DFT results

With HSE06, we obtain for Mg2NiO3 [P-3m1] a magnetic moment per atom of 0.33 Bohr magnetons per atom.
With r2SCAN+rVV10, we obtain for the (11-20) surface of Co3Zn [P-6m2] (5.0 Å film) a magnetic moment per atom of 1.39 Bohr magnetons per atom.
With HSE06, we obtain for a (010) film of Ni5Al (about 11 Å thick ({110} on the underlying cubic axes)) a magnetic moment per atom of 0.51 Bohr magnetons per atom.
With r2SCAN, we obtain for a (010) film of Mn3Fe2Co (about 8 Å thick (on the ordered crystal's own axes), with Pt for the outermost Mn) (remark: doubtful: the cells may be in different spin or electronic states, so their differences needn't come from the stated change) a magnetic moment per atom of 2.28 Bohr magnetons per atom.
With r2SCAN, we obtain for HfTiTaFe [Fmmm] a magnetic moment per atom of 0.20 Bohr magnetons per atom.
Calculations on Nb2TiVO8 (010) [Cmmm] (10.0 Å thin film) with HSE06 (remark: doubtful: the cells may differ in a second way, such as a distortion that only some of them made, so their differences needn't come from the stated change) yield a magnetic moment per atom of 0.19 Bohr magnetons per atom.
With PBEsol, we obtain for GdRuSi (100) [P4/nmm] (8.3 Å thin film) a magnetic moment per atom of 2.41 Bohr magnetons per atom.
Calculations on Fe5Co3Pd2 (101) [P4/mmm] (10.8 Å thin film) with HSE06 yield a magnetic moment per atom of 2.20 Bohr magnetons per atom.
With r2SCAN, we obtain for ScCoNiGe2 [I-4m2] a magnetic moment per atom of 0.25 Bohr magnetons per atom.
Calculations on MnCo4Ga5 (110) [P4/mmm] (4.0 Å thin film) with HSE06 yield a magnetic moment per atom of 1.08 Bohr magnetons per atom.
Calculations on the (11-20) surface of Mn4ZnGaC2 [P-6m2] (7.1 Å film) with r2SCAN yield a magnetic moment per atom of 1.37 Bohr magnetons per atom.
Calculations on VPtSe3Te [Pm] with r2SCAN yield a magnetic moment per atom of 0.16 Bohr magnetons per atom.
Calculations on a thin (010)-oriented layer of Hf3Ti2In (~13 Å slab cut parallel to {110} of the tetragonal parent structure, with Zr occupying the outermost Ti sites) with r2SCAN yield a magnetic moment per atom of 0.15 Bohr magnetons per atom.
Calculations on FeNi5 (110) [P4/mmm] (3.5 Å thin film) with r2SCAN+rVV10 yield a magnetic moment per atom of 1.15 Bohr magnetons per atom.
With PBEsol, we obtain for Fe5PtPd3Ni [P4mm] a magnetic moment per atom of 1.62 Bohr magnetons per atom.
Calculations on Pd4Co3NiGe4 [I-42m] with PBEsol yield a magnetic moment per atom of 0.06 Bohr magnetons per atom.
Calculations on Ir2CoZn (11-20) [R3m] (8.1 Å thin film) with HSE06 yield a magnetic moment per atom of 0.67 Bohr magnetons per atom.
With PBEsol, we obtain for ScFeCo2C [P4/mmm] a magnetic moment per atom of 0.20 Bohr magnetons per atom.
With PBEsol, we obtain for a thin (0001)-oriented layer of Li2NiO2 (~10 Å thick, outermost Li replaced by Ag) a magnetic moment per atom of 0.32 Bohr magnetons per atom.
With LDA, we obtain for Co6BSnPb [F-43m] a magnetic moment per atom of 0.34 Bohr magnetons per atom.
With MS-B86bl, we obtain for RhNiCu2 [R-3m] a magnetic moment per atom of 0.21 Bohr magnetons per atom.
Calculations on the (010) surface of Ni3Cu [C2/m] (3.7 Å film) with PBEsol yield a magnetic moment per atom of 0.51 Bohr magnetons per atom.
With r2SCAN, we obtain for MgCrAlO4 spinel [Imma] a magnetic moment per atom of 0.43 Bohr magnetons per atom.
Calculations on HfNbMn2 [P4/mmm] with PBEsol+SOC yield a magnetic moment per atom of 0.11 Bohr magnetons per atom.
Calculations on LaIrSbO6 [P312] with HSE06 yield a magnetic moment per atom of 0.11 Bohr magnetons per atom.
With PBEsol, we obtain for U2Ni3Al (10-10) [P6_3/mmc] (4.5 Å thin film) a magnetic moment per atom of 0.69 Bohr magnetons per atom.
With WC, we obtain for a (100) film of Pt3Ni (about 8 Å thick) a magnetic moment per atom of 0.28 Bohr magnetons per atom.
With MVS, we obtain for TiMnRuSn (110) [F-43m] (4.3 Å thin film) (remark: doubtful) a magnetic moment per atom of 0.73 Bohr magnetons per atom.
Calculations on an isolated sheet of VSe2 [P-6m2] (3-layer) with LDA yield a magnetic moment per atom of 0.25 Bohr magnetons per atom.
Calculations on ordered Ta0.5Nb0.5Fe3 [P4/mmm] with PBEsol yield a magnetic moment per atom of 0.70 Bohr magnetons per atom.
With HSE12, we obtain for a thin (10-10)-oriented layer of Zr2NiZn3 (film thickness ~9 Å, plane indexed on the ordered lattice) a magnetic moment per atom of 0.36 Bohr magnetons per atom.
With r2SCAN, we obtain for Pt5PdCo4Ni2 [Imm2] a magnetic moment per atom of 1.05 Bohr magnetons per atom.